Relaxed structures from a DFT study of P on N's site at the threading edge (a-type) dislocation in AlN (P63mc)

They can include metastable forms and reference structures, such as a clean host or a free molecule. Learned potentials proposed many of the starting structures, and made any amorphous part.

The defect in the dipole's cell (Al340N339P, charge +2), relaxed in r2SCAN:
680
Lattice="26.4386 0 -0.0002 1.6211 26.9622 -0.0001 0 0 9.9566" pbc="T T T"
Al 23.53 18.882 0.022
Al 20.937 18.997 0.094
Al 24.234 21.937 0.075
N 8.991 9.066 1.832
N 22.214 16.2 1.842
N 19.879 22.058 1.816
N 18.9 0.19 1.899
N 22.175 0.151 1.899
N 25.48 0.259 1.898
N 2.365 0.427 1.896
N 15.574 0.378 1.895
N 5.683 0.598 1.897
N 12.257 0.576 1.897
N 8.97 0.671 1.898
N 20.557 2.821 1.893
N 23.794 2.829 1.894
N 0.631 2.935 1.896
N 17.309 2.905 1.895
N 3.947 3.103 1.898
N 14.004 3.087 1.897
N 7.305 3.307 1.902
N 10.652 3.304 1.901
N 18.998 5.521 1.89
N 22.179 5.478 1.889
N 25.37 5.517 1.891
N 2.162 5.642 1.897
N 15.79 5.644 1.897
N 5.459 5.858 1.908
N 12.504 5.866 1.907
N 8.992 6.265 1.931
N 20.656 8.186 1.88
N 23.726 8.176 1.88
N 17.609 8.29 1.881
N 26.787 8.265 1.881
N 3.355 8.453 1.879
N 14.621 8.478 1.879
N 6.233 8.742 1.857
N 11.751 8.758 1.856
N 22.198 10.874 1.873
N 25.189 10.923 1.873
N 19.216 10.959 1.874
N 1.7 11.107 1.876
N 16.28 11.158 1.876
N 4.604 11.363 1.872
N 13.377 11.388 1.871
N 7.495 11.621 1.861
N 10.485 11.628 1.86
N 20.728 13.609 1.867
N 23.684 13.573 1.865
N 17.827 13.844 1.876
N 26.606 13.758 1.871
N 3.07 14.014 1.875
N 14.91 14.054 1.873
N 5.996 14.234 1.87
N 11.984 14.25 1.869
N 8.989 14.314 1.868
N 25.099 16.381 1.863
N 19.364 16.525 1.875
N 1.541 16.672 1.879
N 16.44 16.728 1.875
N 4.481 16.876 1.875
N 13.494 16.901 1.873
N 7.477 16.983 1.873
N 10.496 16.992 1.872
N 23.592 18.949 1.858
N 26.371 19.314 1.877
N 18.051 19.381 1.868
N 2.885 19.51 1.879
N 15.076 19.549 1.877
N 5.913 19.631 1.879
N 8.978 19.681 1.878
N 12.042 19.653 1.877
N 16.857 22.136 1.881
N 27.415 22.052 1.892
N 4.19 22.216 1.889
N 7.376 22.314 1.886
N 10.543 22.335 1.885
N 13.701 22.275 1.884
N 22.145 24.405 1.906
N 25.522 24.534 1.904
N 18.75 24.635 1.892
N 2.418 24.725 1.897
N 15.443 24.837 1.892
N 5.707 24.885 1.893
N 8.957 24.974 1.892
N 12.19 24.958 1.892
N 20.981 19.211 1.952
N 24.14 21.802 1.968
Al 18.922 2.01 2.472
Al 22.175 1.968 2.473
Al 25.451 2.059 2.475
Al 2.318 2.216 2.476
Al 15.624 2.18 2.473
Al 5.651 2.393 2.477
Al 12.297 2.377 2.475
Al 8.976 2.479 2.477
Al 20.58 4.623 2.474
Al 23.78 4.629 2.475
Al 0.568 4.726 2.478
Al 17.373 4.707 2.475
Al 3.839 4.884 2.483
Al 14.115 4.876 2.48
Al 7.188 5.083 2.506
Al 10.767 5.087 2.501
Al 19.102 7.318 2.477
Al 22.188 7.273 2.476
Al 25.282 7.311 2.478
Al 1.917 7.43 2.481
Al 16.048 7.439 2.479
Al 4.918 7.618 2.481
Al 13.061 7.629 2.479
Al 7.746 7.907 2.479
Al 10.243 7.915 2.478
Al 20.684 9.976 2.476
Al 23.707 9.964 2.476
Al 17.691 10.087 2.477
Al 26.716 10.057 2.478
Al 3.234 10.252 2.478
Al 14.75 10.283 2.476
Al 6.134 10.525 2.477
Al 11.852 10.54 2.475
Al 8.992 10.772 2.481
Al 22.198 12.648 2.475
Al 19.218 12.742 2.476
Al 25.192 12.7 2.476
Al 1.692 12.9 2.476
Al 16.302 12.96 2.474
Al 4.598 13.155 2.475
Al 13.389 13.181 2.474
Al 7.511 13.377 2.478
Al 10.472 13.384 2.477
Al 23.702 15.326 2.477
Al 20.71 15.368 2.478
Al 26.621 15.537 2.476
Al 17.833 15.641 2.474
Al 3.075 15.808 2.476
Al 14.914 15.847 2.473
Al 6.007 16.01 2.477
Al 11.972 16.026 2.475
Al 8.989 16.086 2.476
Al 22.209 17.906 2.478
Al 25.089 18.135 2.482
Al 19.435 18.324 2.489
Al 1.479 18.465 2.479
Al 16.507 18.517 2.472
Al 4.435 18.66 2.476
Al 13.528 18.686 2.472
Al 7.458 18.764 2.474
Al 10.502 18.773 2.473
Al 22.8 20.493 2.502
Al 18.342 21.132 2.46
Al 25.92 21.052 2.491
Al 2.646 21.283 2.472
Al 15.228 21.331 2.464
Al 5.813 21.413 2.471
Al 12.101 21.437 2.469
Al 8.964 21.465 2.47
Al 23.89 23.631 2.491
Al 20.395 23.754 2.474
Al 27.251 23.834 2.475
Al 17.03 23.921 2.463
Al 4.104 23.999 2.473
Al 7.35 24.101 2.471
Al 10.566 24.124 2.47
Al 13.781 24.064 2.468
Al 22.158 26.267 2.469
Al 25.475 26.345 2.476
Al 2.362 26.515 2.475
Al 18.816 26.451 2.466
Al 15.494 26.633 2.47
Al 5.676 26.676 2.473
Al 8.958 26.769 2.473
Al 12.214 26.756 2.471
N 7.73 7.833 4.343
N 10.259 7.839 4.342
N 8.993 10.737 4.336
N 22.229 17.847 4.316
N 25.073 18.125 4.347
N 18.918 2.03 4.384
N 22.174 1.985 4.384
N 25.452 2.083 4.384
N 2.323 2.248 4.386
N 15.618 2.21 4.384
N 5.661 2.43 4.391
N 12.29 2.41 4.39
N 8.977 2.508 4.392
N 20.58 4.635 4.378
N 23.781 4.643 4.379
N 0.569 4.746 4.381
N 17.372 4.723 4.381
N 3.844 4.913 4.388
N 14.11 4.902 4.387
N 7.228 5.135 4.399
N 10.735 5.133 4.397
N 19.103 7.316 4.37
N 22.188 7.275 4.37
N 25.282 7.313 4.37
N 1.914 7.425 4.369
N 16.052 7.43 4.368
N 4.91 7.598 4.362
N 13.071 7.606 4.361
N 20.681 9.967 4.364
N 23.71 9.957 4.364
N 26.725 10.043 4.365
N 17.681 10.07 4.365
N 3.246 10.229 4.365
N 14.74 10.258 4.365
N 6.144 10.494 4.357
N 11.844 10.509 4.356
N 22.197 12.636 4.36
N 19.202 12.722 4.361
N 25.206 12.683 4.36
N 1.71 12.878 4.364
N 16.285 12.935 4.364
N 4.616 13.129 4.362
N 13.374 13.156 4.361
N 7.521 13.353 4.353
N 10.464 13.361 4.352
N 20.697 15.343 4.355
N 23.713 15.302 4.352
N 26.633 15.521 4.361
N 17.819 15.616 4.364
N 3.087 15.787 4.365
N 14.905 15.829 4.364
N 6.016 15.993 4.361
N 11.965 16.009 4.36
N 8.989 16.072 4.359
N 19.424 18.279 4.362
N 1.467 18.448 4.37
N 16.521 18.511 4.367
N 4.431 18.651 4.369
N 13.532 18.678 4.366
N 7.458 18.76 4.367
N 10.503 18.768 4.366
N 22.697 20.573 4.422
N 18.412 21.15 4.366
N 25.869 21.059 4.4
N 2.625 21.289 4.387
N 15.253 21.335 4.374
N 5.806 21.421 4.378
N 12.11 21.443 4.374
N 8.965 21.472 4.375
N 23.87 23.642 4.399
N 20.384 23.737 4.377
N 17.047 23.94 4.382
N 27.238 23.852 4.391
N 4.1 24.021 4.385
N 7.351 24.121 4.381
N 10.57 24.141 4.379
N 13.788 24.08 4.38
N 22.148 26.276 4.391
N 25.47 26.366 4.39
N 2.362 26.544 4.386
N 18.813 26.481 4.377
N 5.68 26.706 4.386
N 15.494 26.661 4.384
N 8.961 26.795 4.385
N 12.214 26.78 4.384
Al 5.439 5.858 4.946
Al 12.523 5.865 4.943
Al 8.988 6.277 4.868
Al 24.124 21.822 4.936
Al 18.898 0.229 4.962
Al 22.178 0.182 4.963
Al 25.485 0.29 4.963
Al 15.564 0.419 4.962
Al 2.367 0.457 4.964
Al 5.684 0.62 4.962
Al 12.252 0.599 4.96
Al 8.969 0.686 4.96
Al 20.559 2.844 4.961
Al 17.309 2.932 4.96
Al 23.796 2.853 4.961
Al 0.63 2.96 4.962
Al 3.944 3.127 4.961
Al 14.004 3.112 4.959
Al 7.306 3.327 4.956
Al 10.65 3.324 4.955
Al 19.005 5.532 4.959
Al 22.181 5.49 4.96
Al 25.366 5.53 4.96
Al 2.147 5.653 4.958
Al 15.804 5.653 4.956
Al 20.658 8.184 4.962
Al 23.725 8.175 4.963
Al 17.614 8.283 4.963
Al 26.783 8.261 4.963
Al 3.346 8.444 4.965
Al 14.63 8.467 4.963
Al 6.231 8.729 4.962
Al 11.753 8.743 4.961
Al 8.992 9.03 4.964
Al 19.209 10.943 4.965
Al 22.198 10.862 4.965
Al 25.196 10.91 4.966
Al 1.709 11.09 4.965
Al 16.272 11.137 4.963
Al 4.613 11.346 4.964
Al 13.37 11.371 4.963
Al 7.505 11.604 4.966
Al 10.477 11.611 4.965
Al 23.693 13.549 4.968
Al 20.718 13.583 4.968
Al 26.622 13.738 4.966
Al 17.809 13.815 4.963
Al 3.088 13.993 4.964
Al 14.895 14.034 4.963
Al 6.01 14.218 4.965
Al 11.971 14.234 4.964
Al 8.99 14.304 4.963
Al 22.217 16.157 4.978
Al 25.108 16.357 4.972
Al 19.347 16.47 4.972
Al 1.555 16.649 4.967
Al 16.43 16.707 4.966
Al 4.492 16.86 4.967
Al 13.484 16.886 4.965
Al 7.481 16.975 4.965
Al 10.493 16.983 4.964
Al 23.557 18.918 4.955
Al 20.998 19.008 4.954
Al 26.355 19.288 4.983
Al 18.067 19.359 4.987
Al 2.876 19.498 4.973
Al 15.079 19.537 4.968
Al 5.91 19.628 4.968
Al 12.042 19.648 4.965
Al 8.977 19.679 4.965
Al 27.406 22.064 4.979
Al 4.186 22.228 4.969
Al 16.853 22.151 4.973
Al 7.375 22.324 4.965
Al 10.544 22.343 4.963
Al 13.703 22.282 4.965
Al 22.158 24.455 4.978
Al 25.526 24.566 4.972
Al 18.72 24.711 4.971
Al 2.419 24.752 4.967
Al 5.708 24.907 4.964
Al 15.434 24.862 4.963
Al 8.958 24.989 4.962
Al 12.188 24.974 4.962
Al 19.865 22.1 5.066
N 6.233 8.742 6.836
N 11.751 8.758 6.834
N 8.991 9.067 6.81
N 13.377 11.389 6.849
N 7.495 11.621 6.839
N 10.485 11.629 6.838
N 20.729 13.611 6.845
N 23.684 13.575 6.844
N 5.995 14.234 6.848
N 8.989 14.314 6.846
N 11.984 14.25 6.847
N 22.217 16.211 6.835
N 25.095 16.393 6.848
N 23.574 18.987 6.811
N 20.992 19.173 6.778
N 24.076 21.801 6.83
N 20.027 21.981 6.839
N 18.899 0.197 6.878
N 22.171 0.153 6.878
N 25.478 0.258 6.875
N 2.364 0.426 6.874
N 15.57 0.388 6.873
N 5.682 0.597 6.875
N 12.256 0.577 6.875
N 8.97 0.671 6.877
N 20.557 2.823 6.871
N 23.793 2.83 6.872
N 0.631 2.934 6.873
N 17.308 2.909 6.874
N 3.947 3.103 6.876
N 14.003 3.091 6.875
N 7.305 3.307 6.88
N 10.652 3.305 6.88
N 18.998 5.522 6.869
N 22.179 5.479 6.867
N 25.37 5.517 6.869
N 2.161 5.642 6.875
N 15.789 5.646 6.875
N 5.459 5.858 6.886
N 12.503 5.867 6.885
N 8.992 6.265 6.91
N 20.656 8.187 6.859
N 23.726 8.177 6.859
N 17.609 8.291 6.859
N 26.787 8.266 6.86
N 3.355 8.453 6.857
N 14.621 8.479 6.857
N 22.198 10.875 6.851
N 25.189 10.924 6.851
N 19.216 10.961 6.852
N 1.7 11.108 6.854
N 16.28 11.158 6.855
N 4.604 11.363 6.85
N 17.827 13.845 6.854
N 26.604 13.763 6.851
N 3.07 14.015 6.854
N 14.911 14.056 6.852
N 19.364 16.526 6.858
N 1.541 16.674 6.856
N 16.442 16.732 6.853
N 4.481 16.876 6.854
N 13.495 16.902 6.851
N 7.477 16.984 6.851
N 10.496 16.992 6.851
N 26.362 19.318 6.864
N 18.062 19.392 6.858
N 2.879 19.509 6.859
N 5.911 19.631 6.857
N 15.081 19.551 6.855
N 8.978 19.68 6.856
N 12.044 19.653 6.855
N 27.391 22.046 6.882
N 16.876 22.136 6.865
N 4.183 22.214 6.869
N 7.374 22.313 6.865
N 10.545 22.335 6.864
N 13.708 22.274 6.864
N 22.142 24.415 6.895
N 25.514 24.528 6.884
N 2.415 24.722 6.875
N 18.74 24.665 6.871
N 15.442 24.838 6.87
N 5.705 24.884 6.871
N 8.957 24.973 6.87
N 12.191 24.958 6.87
Al 22.527 20.546 7.042
Al 22.213 17.937 7.444
Al 25.052 18.163 7.448
Al 19.465 18.341 7.437
Al 25.835 21.062 7.426
Al 18.426 21.162 7.429
Al 2.63 21.281 7.448
Al 15.246 21.333 7.446
Al 5.809 21.412 7.449
Al 12.105 21.437 7.448
Al 8.964 21.464 7.449
Al 23.877 23.597 7.442
Al 20.373 23.705 7.436
Al 17.039 23.926 7.442
Al 7.35 24.101 7.45
Al 10.567 24.124 7.449
Al 13.783 24.063 7.447
Al 25.47 26.342 7.449
Al 15.495 26.635 7.448
Al 12.214 26.756 7.45
Al 18.922 2.013 7.451
Al 22.174 1.968 7.452
Al 25.45 2.058 7.452
Al 2.318 2.216 7.454
Al 15.622 2.184 7.452
Al 5.65 2.393 7.455
Al 12.297 2.378 7.453
Al 8.976 2.479 7.455
Al 20.581 4.624 7.453
Al 23.78 4.629 7.453
Al 0.568 4.725 7.456
Al 17.373 4.709 7.454
Al 3.838 4.884 7.461
Al 14.114 4.878 7.459
Al 7.187 5.083 7.484
Al 10.767 5.087 7.48
Al 19.102 7.319 7.455
Al 22.188 7.274 7.455
Al 25.282 7.312 7.456
Al 1.917 7.43 7.459
Al 16.048 7.44 7.457
Al 4.918 7.619 7.459
Al 13.061 7.63 7.457
Al 7.746 7.907 7.457
Al 10.243 7.915 7.456
Al 20.685 9.976 7.455
Al 23.707 9.965 7.455
Al 17.691 10.088 7.455
Al 26.716 10.058 7.456
Al 3.234 10.253 7.456
Al 14.75 10.284 7.454
Al 6.134 10.525 7.455
Al 11.852 10.541 7.454
Al 8.992 10.772 7.459
Al 19.218 12.744 7.454
Al 22.198 12.65 7.453
Al 25.192 12.702 7.454
Al 1.69 12.902 7.454
Al 16.302 12.961 7.452
Al 4.598 13.155 7.453
Al 13.389 13.182 7.452
Al 7.511 13.377 7.456
Al 10.472 13.385 7.456
Al 23.701 15.33 7.455
Al 20.711 15.373 7.455
Al 26.617 15.545 7.453
Al 17.833 15.644 7.452
Al 3.073 15.809 7.454
Al 14.916 15.85 7.451
Al 6.007 16.01 7.455
Al 11.973 16.026 7.453
Al 8.988 16.086 7.454
Al 1.467 18.467 7.458
Al 16.518 18.524 7.452
Al 4.431 18.66 7.454
Al 13.532 18.687 7.45
Al 7.457 18.765 7.452
Al 10.503 18.773 7.451
Al 27.243 23.832 7.45
Al 4.101 23.998 7.45
Al 22.152 26.263 7.451
Al 2.36 26.513 7.452
Al 18.813 26.455 7.451
Al 5.675 26.675 7.451
Al 8.958 26.769 7.451
N 19.102 7.316 9.348
N 22.188 7.275 9.348
N 25.282 7.314 9.348
N 1.914 7.426 9.347
N 16.052 7.429 9.346
N 4.91 7.598 9.341
N 13.071 7.606 9.34
N 7.731 7.833 9.321
N 10.259 7.839 9.319
N 20.68 9.966 9.342
N 23.71 9.957 9.342
N 26.725 10.044 9.343
N 17.681 10.069 9.343
N 3.246 10.23 9.344
N 14.74 10.257 9.343
N 6.144 10.495 9.335
N 11.844 10.509 9.334
N 8.993 10.737 9.314
N 22.196 12.637 9.338
N 19.2 12.72 9.339
N 25.205 12.685 9.338
N 1.709 12.88 9.342
N 16.284 12.933 9.342
N 4.615 13.13 9.341
N 13.373 13.156 9.339
N 7.52 13.353 9.331
N 10.464 13.361 9.33
N 20.689 15.339 9.332
N 23.71 15.305 9.329
N 26.63 15.526 9.338
N 17.812 15.611 9.342
N 3.084 15.789 9.344
N 14.903 15.829 9.342
N 6.015 15.994 9.339
N 11.964 16.01 9.338
N 8.989 16.072 9.337
N 22.189 17.864 9.314
N 25.044 18.142 9.325
N 19.419 18.273 9.336
N 1.454 18.452 9.349
N 16.514 18.51 9.345
N 4.427 18.651 9.347
N 13.531 18.678 9.345
N 7.456 18.76 9.345
N 10.502 18.768 9.344
N 18.421 21.158 9.344
N 18.918 2.03 9.364
N 22.174 1.989 9.363
N 25.456 2.09 9.361
N 15.617 2.21 9.364
N 2.324 2.25 9.364
N 5.662 2.43 9.369
N 12.289 2.41 9.368
N 8.977 2.508 9.37
N 20.58 4.636 9.357
N 23.781 4.645 9.357
N 0.57 4.748 9.359
N 17.372 4.723 9.359
N 3.845 4.914 9.366
N 14.11 4.902 9.365
N 7.228 5.135 9.377
N 10.735 5.133 9.376
P 22.158 20.935 9.358
N 25.838 21.08 9.376
N 2.622 21.288 9.362
N 15.258 21.337 9.355
N 5.805 21.421 9.356
N 12.111 21.443 9.352
N 8.965 21.472 9.353
N 23.918 23.682 9.383
N 20.36 23.772 9.355
N 17.044 23.944 9.361
N 27.244 23.861 9.369
N 4.1 24.022 9.363
N 7.351 24.121 9.359
N 10.57 24.141 9.358
N 13.788 24.08 9.359
N 22.152 26.282 9.373
N 25.48 26.389 9.364
N 2.365 26.547 9.364
N 18.809 26.481 9.366
N 5.681 26.707 9.364
N 15.492 26.661 9.363
N 8.961 26.795 9.363
N 12.214 26.78 9.363
Al 8.988 6.277 9.846
Al 18.896 0.226 9.936
Al 22.179 0.186 9.938
Al 25.491 0.301 9.941
Al 15.565 0.415 9.937
Al 2.369 0.459 9.942
Al 5.685 0.62 9.94
Al 12.252 0.598 9.938
Al 8.969 0.686 9.938
Al 20.558 2.844 9.939
Al 17.308 2.931 9.937
Al 23.797 2.855 9.939
Al 0.632 2.964 9.94
Al 3.945 3.127 9.939
Al 14.004 3.112 9.937
Al 7.306 3.328 9.934
Al 10.65 3.324 9.933
Al 19.004 5.532 9.937
Al 22.181 5.49 9.938
Al 25.366 5.531 9.938
Al 2.148 5.654 9.936
Al 15.804 5.653 9.934
Al 5.44 5.858 9.924
Al 12.523 5.864 9.921
Al 20.658 8.184 9.941
Al 23.725 8.176 9.941
Al 17.614 8.283 9.941
Al 26.783 8.262 9.942
Al 3.346 8.445 9.943
Al 14.63 8.466 9.942
Al 6.231 8.729 9.941
Al 11.753 8.743 9.939
Al 8.992 9.03 9.943
Al 19.208 10.942 9.943
Al 22.197 10.862 9.944
Al 25.195 10.911 9.944
Al 1.709 11.092 9.943
Al 16.272 11.136 9.941
Al 4.613 11.347 9.942
Al 13.369 11.371 9.941
Al 7.505 11.604 9.944
Al 10.477 11.611 9.944
Al 20.716 13.58 9.946
Al 23.692 13.55 9.947
Al 26.62 13.74 9.943
Al 17.807 13.813 9.941
Al 3.087 13.994 9.942
Al 14.895 14.033 9.941
Al 6.01 14.218 9.943
Al 11.97 14.234 9.942
Al 8.99 14.304 9.942
Al 22.209 16.153 9.943
Al 25.105 16.358 9.944
Al 19.338 16.467 9.939
Al 1.553 16.651 9.946
Al 16.427 16.707 9.942
Al 4.491 16.86 9.945
Al 13.483 16.886 9.942
Al 7.48 16.975 9.943
Al 10.492 16.983 9.942
Al 18.061 19.369 9.937
Al 15.078 19.539 9.944
Al 5.908 19.628 9.946
Al 12.042 19.649 9.942
Al 8.976 19.679 9.943
Al 20.035 22.004 9.894
Al 16.878 22.148 9.933
Al 27.414 22.071 9.943
Al 4.186 22.228 9.945
Al 7.375 22.324 9.942
Al 10.544 22.343 9.941
Al 13.707 22.282 9.939
Al 22.148 24.452 9.931
Al 25.547 24.603 9.942
Al 18.736 24.688 9.928
Al 2.425 24.757 9.945
Al 5.709 24.907 9.942
Al 15.438 24.859 9.938
Al 8.958 24.989 9.94
Al 12.188 24.973 9.939
Al 26.34 19.297 9.953
Al 2.871 19.497 9.95
